amorphous In-Ga oxide (In:Ga = 1:5), Ga atom (bonded to 4 O; to 5 O without the defect; 2.28 Å from the defect) at interstitial H (charge +1; as a hydroxyl; nearest metals Ga at 2.3 Å, Ga at 2.6 Å, Ga at 2.8 Å, Ga at 2.8 Å and Ga at 2.8 Å) by HSE06 on r2SCAN geometries (remark: such values missed their lab check; a learned potential made the glass) -> ⁷¹Ga quadrupole coupling C_Q (eQV_zz/h) 18.6 MHz
α-Al2O3(0001) hydroxylated to 15.3 bridging OH/nm², reaction O-Si(OEt)3* + H2O → O-Si(OH)(OEt)2* + EtOH (co-reactant's ligand exchange; following O-H* + Si(OEt)4 → O-Si(OEt)3* + EtOH; the grafted Si is bonded to one O of the surface), 1.37 nm² cell by HSE06-D3(BJ)//r2SCAN+rVV10 (remark: r2SCAN+rVV10 missed its lab check on barriers) -> activation energy E_a measured from the adsorbed state 1.60 eV, E(TS) − E(separated reactants) 1.01 eV, reverse activation barrier E_a,r with respect to the adsorbed products 1.47 eV
HfO2 + 6.25 at.% Gd (cation basis), orthorhombic Pbca, antipolar, with 1.56% of O sites empty to balance the dopant charge, clamped to the polar phase's (001) plane at -1% biaxial strain, in its own lowest orientation, one quasi-random Hf30Gd2O63 cell by r2SCAN+rVV10 -> Bader charge of Gd (average) 2.21 e, Bader charge of Hf (average) 2.72 e, Bader charge of O (average) -1.37 e
AlN(10-10) surface with one OH on every surface Al atom and one H on every surface N atom, etch step *Al + *OH + HF(g) + H2O(g) → *Al-F + H2O(g) + H2O(g) (HF turning OH into H2O, with H2O as the proton's relay), 0.93 nm² cell by r2SCAN+rVV10 (remark: the surface is metastable, as it has a lower form) -> ΔE_ZPE, adsorbed reactant to TS -0.11 eV, ZPE correction to the transition-state energy relative to the separated reactants 0.08 eV, ZPVE correction to ΔE_coads of the two molecules in the pre-reaction state 0.19 eV, zero-point contribution to ΔE_rxn from separated reactants to separated products 0.01 eV
titanium(III) nitride (TiN) (Fm-3m, no. 225), Sb_N defect, rich limits set by the pure elements or spontaneous vacancies, ignoring other compounds by DFT (r2SCAN) (remark: not checked against measurements) -> dissolution energy of Sb from bulk Sb (Ti-rich) 8.35 eV, dissolution energy of Sb from bulk Sb (N-rich) 10.57 eV
the reaction chd* → cyclo[CH2CHCHCHCHCH]* + H* on Si/Ti-terminated Ti5Si3(0001), chd: 1,3-cyclohexadiene by rev-vdW-DF2 (remark: this method missed its lab check; the program warned about an electronic state) -> barrier height from the adsorbed reactant to the transition state 0.77 eV, TS energy vs. gas-phase reactant -1.80 eV
BPSG oxide with atomic ratios B/Si = 3/14 and P/Si = 2/14 (simulation cell Si28B6P4O75), reaction B-O + CH3OH → B-OCH3 + H-O of one molecule with one B-O bond, at one 1.37 Å bond picked for a low transition state, with the attacked B bonded to 3 O, and the leaving O to 1 B and 1 Si at an angle of 125° to the bond by rev-vdW-DF2 on r2SCAN+rVV10 geometries (remark: not checked against measurements; the glass is a bond-switching model) -> pre-reaction complex (PRC) formation energy from the free gas molecule and the empty glass host -0.60 eV
bare Mo(110), band of the twist of CH2 bonded to C and Ru (mixed with the rock of CH2 bonded to C and Ru; the lower in wavenumber of 2 such; one mode per cell) at the reacting site after the step Ru(dmbd)(CO)3 → Ru(dmbd)(CO)2* + CO* (dmbd = 2,3-dimethylbutadiene), 1.1 nm² cell by DFT (PBEsol) (remark: not checked against measurements; the product may have lower forms) -> surface-normal component of the infrared intensity per cell 0.8 km/mol
an O vacancy near the interface of amorphous SiO2 on monolayer MoS2, 4.5 Å into the amorphous SiO2 from interface 1, total charge 0, reaction: Si-Si + H2 → Si-H + H-Si by HSE06+D3(BJ) (remark: one path at one site in one model; may include a change elsewhere in the stack; not checked against measurements) -> activation energy of the forward reaction 2.69 eV, activation energy for the reverse reaction, E_a,r 2.83 eV, reaction energy (negative = exothermic) -0.14 eV
dipalladium silicide (Pd2Si) (P-62m, no. 189), Bi_Si defect, the lowest of the inequivalent sites by DFT (r2SCAN) (remark: not checked against measurements) -> Bi impurity formation energy, referenced to bulk Bi and bulk Si 1.68 eV
amorphous Ga-Zn oxide (Ga:Zn = 1:1), O atom (bonded to 1 Ga and 3 Zn at 1.91 to 2.29 Å), defect-free, quenched sample 3 by LAK on r2SCAN geometries (remark: such values missed their lab check; a learned potential made the glass) -> ¹⁷O quadrupolar coupling constant C_Q 3.69 MHz
Ni (Fm-3m), step along [011] on the (100) surface, unreconstructed, one layer high, from the vicinal (3 -1 1) surface with terraces 3.7 Å wide by LDA on rescaled PBEsol geometries (remark: the same calculation in r2SCAN+rVV10 missed its lab check) -> energy to form one repeat length of step edge 229 meV, step line energy 94.5 meV/Å
WCl5 adsorbed on α-cristobalite SiO2(101) with 4.9 F per nm², coverage 0.61 per nm², intact by r2SCAN+rVV10 -> Bader charge on the adsorbate (net, positive for electron loss) 0.02 e, vacuum energy level shift on adsorption 0.10 eV, modulus of the adsorbate's Hirshfeld-projected spin magnetic moment 0.99 μ_B
amorphous multicomponent oxide with In, Ga and Zn cations in a mole ratio of 1:4:1, O atom (bonded to 4 Ga; 3.94 Å from the defect) at an O vacancy holding one H (charge +1; as H on metal; the missing O was bonded to 2 Ga and 1 Zn; nearest metals Ga at 1.7 Å, Ga at 2.2 Å, Zn at 2.7 Å, Ga at 2.9 Å and Ga at 3.5 Å) by HSE06 on r2SCAN geometries (remark: such values missed their lab check; a learned potential made the glass) -> ¹⁷O quadrupolar coupling constant C_Q 1.83 MHz
reaction NH3* + F* → NH2* + HF* on Mo/Si-terminated tetragonal MoSi2(110) by r2SCAN+rVV10//rev-vdW-DF2 (remark: the same calculation in rev-vdW-DF2 missed its lab check) -> transition-state energy relative to the separately adsorbed reactants 1.25 eV
Ta(110) surface, no adsorbates or surface termination groups, reaction Mo(CO)6 → Mo(CO)5* + CO* (dissociative adsorption), 1.23 nm² cell by r2SCAN+rVV10 (remark: the saddle covers only a later part of the step; the saddle may be that of another motion) -> transition-state interatomic distance of the Mo–C bond broken in the reaction 2.59 Å, lower bound on ν‡ (imaginary mode, absolute value) 68 cm^-1
wurtzite Al0.75Sc0.25N co-doped with Ca (8.33% of cation sites) and Ti (8.33% of cation sites), stress-free, one quasi-random Al28Sc12Ti4Ca4N48 cell, uniform polarization reversal through the layered hexagonal structure by HSE06 on r2SCAN+rVV10 geometries (remark: not checked against measurements) -> ΔE_sw (switching barrier) 87.3 meV per formula unit
Mn-doped GaAs (F-43m, 6.9×10²⁰ cm⁻³, 3.12% of Ga sites substituted), periodic array of neutral dopants, at the undoped r2SCAN lattice, site symmetry -43m by DFT (r2SCAN) (remark: not checked against measurements) -> average Mn nearest-neighbor distance 2.470 Å, displacement of the Mn atom from its ideal lattice site 0.00 Å, total magnetic moment per dopant 4.03 μ_B, average distance from the original host atom to its nearest neighbors before substitution 2.454 Å, calculated E_g(strained) − E_g(unstrained) for the dopant-induced lattice strain alone -0.012 eV
molybdenum monocarbide (MoC) (P-6m2, no. 187), diffusion of interstitial Pt by DFT (r2SCAN) (remark: not checked against measurements) -> migration energy in the (001) plane 1.69 eV, barrier to long-range 3D migration 3.14 eV, highest saddle-point energy along the Pt diffusion path relative to bulk Pt 11.54 eV, energy cost of the true interstitial over the most stable form, where it replaces a host atom on its site 1.19 eV, E_m for the direct interstitial mechanism, solute never residing on a host site 2.24 eV
4H-carborundum, Mg_Si defect, 4H polytype, charge -1, nearly C3v symmetry, local vibrational mode: the highest of 4, mostly of atoms other than the defect's Mg, in a phonon gap by HSE06 at r2SCAN's lattice (remark: its lab check passed, but had no case like this) -> harmonic wavenumber for a supercell of 96 lattice sites with single-k-point sampling 705 cm^-1
zinc-blende GaP (F-43m), Hf on Ga's site, net spin 0 μB at charge +1 and 1 μB at charge 0 by DFT (r2SCAN) (remark: from an extrapolated curve; such barriers missed their lab check, and real ones can be far lower) -> classical thermal barrier for electron capture from the 1D configuration-coordinate model, starting charge state +1 0.75 eV
the reaction Al(C2H5)2(dmap)* → Al(C2H5)2* + dmap* on Al-terminated θ-CuAl2(001), dmap: 1-dimethylamino-2-propoxide by RPBE//rev-vdW-DF2 (remark: no saddle, and the path may rise further) -> energy barrier of the proposed pathway from the adsorbed reactant 0.46 eV, highest energy on the proposed pathway, relative to the vapor-phase reactant 0.32 eV
P42/nmc tetragonal Hf0.5Zr0.5O2, Ca on 6.25% of cation sites, compensating O vacancies on 3.12% of O sites, clamped to the polar phase's (111) plane at +2% biaxial strain, in its own lowest orientation, one quasi-random Hf15Zr15Ca2O62 cell by r2SCAN+rVV10 (remark: this method missed its lab check; the tetragonal cell is distorted, and is tetragonal only on average) -> film energy relative to the polar orthorhombic phase (Pca2_1) film -25.3 meV per formula unit
Rh(CH2CHCH2)3(a) → Rh(CH2CHCH2)2(a) + CH2CHCH2(a) on Rh(211) precovered with 7.3 × 10¹⁴ CO/cm², 1.78 nm² cell by RPBE//rev-vdW-DF2 (remark: it binds differently on the clean surface; the clean surface's value is doubtful) -> transition-state destabilization relative to the clean surface, both energies referenced to the gas (positive = less stable) 3.11 eV
aqueous oxidation of the Si-H bond of Si-H at a corner of a ten-atom cage cut from silicon and capped with H, as on a (111) face (a cluster model of silicon) by H2O2 with NH3, 3 further explicit waters, etchant at 1 mol/L, its parts already together, multistep oxidation by ωB97M-V/SMD//B3LYP-D4 (remark: this method missed its lab check; probably too high, as this functional overestimates saddles with a long O-O bond) -> in vacuo electronic energy contribution to the free energy of activation at 25 °C 67.7 kJ mol⁻¹, solvation part of ΔG_act (continuum model, T = 25 °C) -7.8 kJ mol⁻¹, zero-point energy contribution to the Gibbs free energy of activation at 25 °C 1.1 kJ mol⁻¹, thermal enthalpy component of the free energy barrier at 25 °C 1.7 kJ mol⁻¹, entropic contribution (−TΔS‡) to the Gibbs free energy of activation at 25 °C 55.2 kJ mol⁻¹
elemental silicon (Si), Pt_Si–C_Si, net spin 0 μB at charge 0 and 1 μB at charge -1 by hybrid DFT (HSE06) -> (0/-) level relative to the valence band maximum 0.94 eV, (0/-) level's depth below the conduction band minimum 0.20 eV
orthorhombic Hf0.5Zr0.5O2 sandwiched between two TiN(111) electrodes, O atom (bonded to 2 Hf at 2.06 to 2.11 Å and 1 Zr at 2.07 Å; 2.4 Å from the defect's centre; 3.6 Å into the orthorhombic Hf0.5Zr0.5O2 from the electrode's outer plane that the polarization points away from) at F on O's site (1.4 Å outside the electrode's outer plane that the polarization points away from) in a stack by r2SCAN ΔSCF (remark: atoms' shifts narrowly missed their lab check; one small model of the interface; atoms move off their sites; the stack's own moments are left out) -> O 1s chemical shift relative to the same atom in the absence of the defect -0.10 eV
one Y atom on free-standing monolayer 1T-SnS2 with one S vacancy in the upper face by r2SCAN+rVV10 (remark: this method missed its lab check; a lower state that displaces an atom of the sheet isn't counted) -> E_bind at the most favourable binding site, free-atom reference, positive when bound 6.93 eV, energy at the most stable site relative to bulk Y -2.59 eV, relative energy of the deepest site (zero: adatom on pristine sheet) -1.03 eV
gaseous CClBrI2, name: bromochlorodiiodomethane by binary-encounter-Bethe (BEB) theory on G0W0 levels//ωB97X-D3(BJ) (remark: not checked against measurements) -> electron energy at which the ionization cross section peaks 59 eV
columbium (Nb) (Im-3m, no. 229), Rh_i defect by optB86b-vdW on r2SCAN geometries (remark: not checked against measurements) -> solution energy of Rh relative to bulk Rh 2.22 eV
rock-salt lead monoselenide (Fm-3m, no. 225), Si_Se defect by DD-RSH-CAM (remark: this charge state isn't settled) -> nearest-neighbor Si-Se distance (charge state +4) 2.39 Å, Si off-site displacement, q = +4 2.55 Å, nearest-neighbor Si-Pb distance (charge state -2) 2.85 Å, Si off-site displacement, q = -2 0.01 Å
amorphous multicomponent oxide with In, Ga and Zn cations in a mole ratio of 2:1:3, O atom (neighbours Ga at 1.85 Å (which has 4 O), Zn at 2.06 Å (4 O), Zn at 2.13 Å (4 O), In at 2.17 Å (6 O); 2.68 Å from the defect) at an O vacancy with one H 2.2 Å away (charge -1; as H on metal; the missing O was bonded to 1 Ga and 2 Zn; the metals nearest to the vacant site are In at 1.6 Å, In at 1.8 Å, Ga at 2.5 Å, Zn at 2.6 Å and Zn at 3.2 Å) by HSE06 on r2SCAN geometries (remark: such values missed their lab check; a learned potential made the glass; the structure isn't a minimum in HSE06; metals trap two of the electrons, and in HSE06 such forms are almost never as stable as charge +1; includes a lasting rearrangement of the glass) -> ¹⁷O quadrupolar coupling constant C_Q 2.67 MHz, quadrupolar asymmetry 0.78